Simulation summary

Crystal; Symmetry; System; Functional; Remark; Orientationally averaged effective hole mass (harmonic average) [m0]
MgZnO₂ (magnesium zinc oxide); Cm, #8; -; PBE+D3(BJ); -; 0.847
chalcopyrite magnesium silicon phosphide; -; -1.5% biaxial strain in the (001) plane; DFT (LDA); -; 0.336
LaAlO₃ (LAO); Imma, #74; -; DFT-r2SCAN; doubtful; 1.581
CsInCl₂ (cesium indium chloride); Cmcm, #63; on the lattice of CsNaCl2; DFT-PBEsol; -; 0.587
InAl₅P₆ (indium aluminum phosphide); P31m, #157; -; PBEsol+D3; -; 0.402
Cs₂Ba₂Cl₃Br₃; Pmm2, #25; -; optB88-vdW; doubtful; 2.336
Li₅TaO₅ (lithium tantalum oxide); C2/m, #12; -; DFT (LDA); doubtful; 1.727
Cd₂SnGeO₆; R3, #146; -; DFT-PBEsol; -; 2.018